First-principles data

## LiRhGa2 (Fm-3m), (111) top surface, current in that plane and perpendicular to [10-1], single crystal with fully diffuse surfaces
r2SCAN + a Boltzmann size-effect model results
remark: not checked against measurements; its bulk resistivity comes from a calculation that missed its lab check
295 K resistivity of a 5 nm-thick film: 24.7 uOhm cm
295 K resistivity of a 10 nm-thick film: 20.3 uOhm cm
295 K resistivity of a 20 nm-thick film: 18.3 uOhm cm

## CaCu2Ge2 (I4/mmm), (101) top surface, current along [010], single crystal with fully diffuse surfaces
r2SCAN + a Boltzmann size-effect model results
remark: not checked against measurements; its bulk resistivity comes from a calculation that missed its lab check
295 K resistivity of a 5 nm-thick film: 26.4 uOhm cm
295 K resistivity of a 10 nm-thick film: 19.2 uOhm cm
295 K resistivity of a 20 nm-thick film: 15.3 uOhm cm

## Heusler LuCu2In (Fm-3m), averaged over orientations, single crystal with fully diffuse surfaces
r2SCAN + a Boltzmann size-effect model results
remark: not checked against measurements; its bulk resistivity comes from a calculation that missed its lab check
295 K resistivity of a 5 nm-thick film: 27.8 uOhm cm
295 K resistivity of a 10 nm-thick film: 21.0 uOhm cm
295 K resistivity of a 20 nm-thick film: 17.3 uOhm cm
295 K resistivity of a 50 nm-thick film: 15.2 uOhm cm

## Mg2Cu (Fddd), averaged over orientations, single crystal with fully diffuse surfaces, with a the shortest axis and c the longest
r2SCAN + a Boltzmann size-effect model results
remark: not checked against measurements; its bulk resistivity comes from a calculation that missed its lab check
295 K resistivity of a 5 nm-thick film: 19.2 uOhm cm
295 K resistivity of a 10 nm-thick film: 13.3 uOhm cm
295 K resistivity of a 20 nm-thick film: 9.96 uOhm cm
295 K resistivity of a 50 nm-thick film: 7.79 uOhm cm

## B27-TiB, (110) top surface, current along [001], single crystal with fully diffuse surfaces
r2SCAN + a Boltzmann size-effect model results
remark: not checked against measurements; its bulk resistivity comes from a calculation that missed its lab check
295 K resistivity of a 5 nm-thick film: 41.6 uOhm cm
295 K resistivity of a 10 nm-thick film: 31.5 uOhm cm
295 K resistivity of a 20 nm-thick film: 26.4 uOhm cm

## φ-AgIn2 (I4/mcm, No. 140), (001) top surface, current along [100], single crystal with fully diffuse surfaces
r2SCAN + a Boltzmann size-effect model results
remark: not checked against measurements; its bulk resistivity comes from a calculation that missed its lab check
295 K resistivity of a 5 nm-thick film: 24.9 uOhm cm
295 K resistivity of a 10 nm-thick film: 18.3 uOhm cm
295 K resistivity of a 20 nm-thick film: 15.2 uOhm cm

## CsCl-type OsAl, averaged over orientations, single crystal with fully diffuse surfaces
PBEsol + a Boltzmann size-effect model results
remark: not checked against measurements; its bulk resistivity comes from a calculation that missed its lab check
295 K resistivity of a 5 nm-thick film: 11.7 uOhm cm
295 K resistivity of a 10 nm-thick film: 8.95 uOhm cm
295 K resistivity of a 20 nm-thick film: 7.50 uOhm cm
295 K resistivity of a 50 nm-thick film: 6.66 uOhm cm

## CuBe2 (Fd-3m), averaged over orientations, single crystal with fully diffuse surfaces
RPBE + a Boltzmann size-effect model results
remark: not checked against measurements; its bulk resistivity comes from a calculation that missed its lab check
295 K resistivity of a 5 nm-thick film: 16.8 uOhm cm
295 K resistivity of a 10 nm-thick film: 11.6 uOhm cm
295 K resistivity of a 20 nm-thick film: 8.65 uOhm cm
295 K resistivity of a 50 nm-thick film: 6.69 uOhm cm

## Re2C (P6_3/mmc, No. 194), averaged over orientations, single crystal with fully diffuse surfaces
r2SCAN + a Boltzmann size-effect model results
remark: not checked against measurements; its bulk resistivity comes from a calculation that missed its lab check
295 K resistivity of a 5 nm-thick film: 21.2 uOhm cm
295 K resistivity of a 10 nm-thick film: 15.3 uOhm cm
295 K resistivity of a 20 nm-thick film: 12.0 uOhm cm
295 K resistivity of a 50 nm-thick film: 10.0 uOhm cm

## D022-TiGa3, (110) top surface, current along [1-11], single crystal with fully diffuse surfaces
r2SCAN + a Boltzmann size-effect model results
remark: not checked against measurements; its bulk resistivity comes from a calculation that missed its lab check
295 K resistivity of a 5 nm-thick film: 22.7 uOhm cm
295 K resistivity of a 10 nm-thick film: 17.7 uOhm cm
295 K resistivity of a 20 nm-thick film: 15.0 uOhm cm

## L10 PdCd, (111) top surface, current along [1-10], single crystal with fully diffuse surfaces
r2SCAN + a Boltzmann size-effect model results
remark: not checked against measurements; its bulk resistivity comes from a calculation that missed its lab check
295 K resistivity of a 5 nm-thick film: 16.6 uOhm cm
295 K resistivity of a 10 nm-thick film: 10.8 uOhm cm
295 K resistivity of a 20 nm-thick film: 7.54 uOhm cm

## HfCo2Si2 (I4/mmm, No. 139), averaged over orientations, single crystal with fully diffuse surfaces
RPBE + a Boltzmann size-effect model results
remark: not checked against measurements; its bulk resistivity comes from a calculation that missed its lab check
295 K resistivity of a 5 nm-thick film: 31.2 uOhm cm
295 K resistivity of a 10 nm-thick film: 24.1 uOhm cm
295 K resistivity of a 20 nm-thick film: 20.2 uOhm cm
295 K resistivity of a 50 nm-thick film: 18.0 uOhm cm

## L21 Ni2HfAl, (111) top surface, current in that plane and perpendicular to [10-1], single crystal with fully diffuse surfaces
r2SCAN + a Boltzmann size-effect model results
remark: not checked against measurements; its bulk resistivity comes from a calculation that missed its lab check
295 K resistivity of a 5 nm-thick film: 51.7 uOhm cm
295 K resistivity of a 10 nm-thick film: 44.6 uOhm cm
295 K resistivity of a 20 nm-thick film: 41.4 uOhm cm

## Mg (I4/mmm, No. 139), (001) top surface, current along [100], single crystal with fully diffuse surfaces
r2SCAN + a Boltzmann size-effect model results
remark: in this method it relaxed into a higher symmetry; the lattice has imaginary phonons at 295 K in one or more functionals
295 K resistivity of a 5 nm-thick film: 9.99 uOhm cm
295 K resistivity of a 10 nm-thick film: 7.11 uOhm cm
295 K resistivity of a 20 nm-thick film: 5.33 uOhm cm

## D022 TaPd3, averaged over orientations, single crystal with fully diffuse surfaces
RPBE + a Boltzmann size-effect model results
remark: not checked against measurements; its bulk resistivity comes from a calculation that missed its lab check
295 K resistivity of a 5 nm-thick film: 26.0 uOhm cm
295 K resistivity of a 10 nm-thick film: 18.9 uOhm cm
295 K resistivity of a 20 nm-thick film: 14.9 uOhm cm
295 K resistivity of a 50 nm-thick film: 12.5 uOhm cm

## YAu2 (I4/mmm), (100) top surface, current in that plane and perpendicular to [010], single crystal with fully diffuse surfaces
r2SCAN + a Boltzmann size-effect model results
remark: not checked against measurements; its bulk resistivity comes from a calculation that missed its lab check
295 K resistivity of a 5 nm-thick film: 19.0 uOhm cm
295 K resistivity of a 10 nm-thick film: 14.5 uOhm cm
295 K resistivity of a 20 nm-thick film: 11.8 uOhm cm